* Be2TeS in I-42d: a model fitted to full electron-phonon transport (PBEsol, on bands fitted to HSE06's) best power factor with electrons, as a mean over directions, by a model fitted to full matrix elements 30 μW/(cm K²)